- InGaAl2O6 [R3m]: r²SCAN+D3(BJ) formation enthalpy -2.5 eV atom⁻¹
- trigonal LiCaZnF₆ [P312, No. 149]: mBEEF formation enthalpy -2.9 eV atom⁻¹
- orthorhombic Zn₂Cd₂SSeTe₂ [Fmm2, No. 42]: PBEsol longitudinal sound velocity vl (polycrystalline) 3.778 km s⁻¹, shear sound speed (polycrystalline) 1.881 km s⁻¹, ΘD (elastic) 209.5 K
- In5P3As2 [Imm2]: PET-OMAD-S (machine-learned potential) ΘD (elastic) 264.1 K